DFT results

Task: estimate the HISS result for O(N) (next to 1 Al) in AlIn₃N₃P (space group No. 156) (substitution level 1/12).
Answer: electronic DOS in a window of about ±0.4 eV centered on the Fermi energy 0.048 states/eV per atom

Task: estimate the BEEF-vdW result for Na(Al) in NiAs-type aluminium arsenide (space group No. 194) (substitution level 1/18).
Answer: electronic DOS in a window of about ±0.4 eV centered on the Fermi energy 0.328 states/eV per atom

Q: What does MS0 give for Re substituting for Mo (site 2 of 2) in WTiMo2S8 (space group Pmm2) (1 in 4)?
A: The electronic DOS in a window of about ±0.4 eV centered on the Fermi energy is 0.205 states/eV per atom.

Q: What does r2SCAN+D3(BJ)-ATM give for Nb(Zr) (site 1 of 2) in C₂GaZnZr₄ (space group No. 187) (substitution level 1/16)?
A: The electronic DOS in a window of about ±0.4 eV centered on the Fermi energy is 0.503 states/eV per atom.

Task: estimate the r2SCAN+rVV10+SOC result for Ag substituting for Mg in BaCa2Mg2Sn2 (space group R-3m) (1 in 8).
Answer: electronic DOS in a window of about ±0.4 eV centered on the Fermi energy 0.188 states/eV per atom

Q: What does GGA-PBEsol give for GaMn₃ (space group No. 221)?
A: The electronic DOS in a window of about ±0.4 eV centered on the Fermi energy is 1.354 states/eV per atom, the spin polarization near E_F is 44.08 %, the largest on-site spin moment is 1.432 μ_B, the magnetocrystalline anisotropy energy (positive for an easy axis) is 0.000 meV per atom, the magneto-crystalline anisotropy energy (MAE) per volume (positive values favour an easy axis) is 0.000 MJ/m³ and the orbital moment of the most magnetic element is 0.008 μ_B.
When GaMn3 (D0_22, I4/mmm) is measured, the ordered moment is 3.29 μB (for Mn, 2b site, total magnitude, tilted 21 deg from c-axis, neutron diffraction) and the magnetic anisotropy constant is 1 MJ/m³ (298 K).

Task: estimate the optB88-vdW result for Ir₃Ru₃V₂ (space group No. 187).
Answer: electronic DOS in a window of about ±0.4 eV centered on the Fermi energy 1.058 states/eV per atom

Q: What does GGA-PBEsol give for Cl substituting for P in Y8GeP3Se4 (space group R-3m) (1 in 6)?
A: The electronic DOS in a window of about ±0.4 eV centered on the Fermi energy is 0.331 states/eV per atom.